Computed values

| Formula | Symmetry | Case | Functional | Result |
|---|---|---|---|---|
| Al2GeS | I-42d | - | r2SCAN meta-GGA | total magnetic moment per atom 0.00 μ_B/atom |
| CaCoRuO5 | P-1 | - | r2SCAN meta-GGA | volume per atom 12.0 Å^3/atom |
| Sr8Ni | Fm-3m | (111) surface plane | r2SCAN meta-GGA | work function Φ 2.61 eV |
| CdAlSbS | Pmn21 | - | HSE06 hybrid DFT | calculated minimum direct energy gap 1.47 eV |
| kesterite Ag2ZnSiS4 | - | - | r2SCAN meta-GGA | G 19 GPa; elastic modulus 53 GPa |
| TaNiP2 | Pnma | (011) surface plane, spin polarization neglected | r2SCAN meta-GGA | work function Φ 5.29 eV |
| Ca2Ta2O7 | Fd-3m | element: Ca | r2SCAN, harmonic | one-dimensional root-mean-square displacement of calcium at 298 K from r2SCAN 0.100 Å |
| CoCrO4 | Cmcm | - | r2SCAN+U | thermal-conductivity-weighted median phonon mean free path Λ50 at 300 K (Boltzmann transport, r2SCAN with Hubbard U) 29.7 nm; four-phonon contribution to the total scattering rate of heat-carrying phonons at 300 K (BTE, r2SCAN+U) 6.4 % |
| Mg3MoO6 | R-3 | - | MPB, on r2SCAN with the gap of HSE06 | minimum wavelength for anomalous GVD in a waveguide 799 nm |
| Hf2ZrN4 | Cmcm | - | HSE06 hybrid DFT | calculated E_gap 0.75 eV |
| BaSi4O9 | P-6c2 | - | r2SCAN meta-GGA | G 82 GPa; elastic modulus 207 GPa |
| BaCu2O2 | I41/amd | - | r2SCAN meta-GGA | lattice thermal conductivity along the a axis at 300 K from the Boltzmann transport equation with r2SCAN 3.17 W/m-K; b-axis κl at T = 300 K obtained by solving the BTE with the r²SCAN functional 3.17 W/m-K; r2SCAN BTE lattice thermal conductivity along c at 300 K 2.30 W/m-K; κ-weighted median phonon MFP (r2SCAN, BTE, 300 K) 11.2 nm; isotropic average of the lattice thermal conductivity tensor at 300 K without isotopic disorder (phonon Boltzmann equation, r2SCAN meta-GGA) 2.90 W/m-K; four-phonon contribution to the total scattering rate of heat-carrying phonons at 300 K (BTE, r2SCAN) 15.3 % |
| In4GeSb2Te | I-42m | - | HSE06, intrinsic part, bands filled at 300 K | spin-Hall conductivity (SHC) at the HSE06 level -4 ħ/e S/cm; unconventional spin Hall conductivity (HSE06, spin polarisation along the spin flow) 0 ħ/e S/cm |
| SrGa2S4 | Fddd | - | r2SCANh | volume per atom 23.6 Å^3/atom |
| spinel MgIn2O4 | Fd-3m | - | r2SCAN meta-GGA | formation energy -2.13 eV per atom |
| Cu2CdSnSeS3 | Cm | - | the Bethe-Salpeter equation for an X-ray absorption spectrum (on r2SCAN's bands) | Bethe–Salpeter S 1s photoabsorption cross section at the lowest-energy peak 0.19 Mb |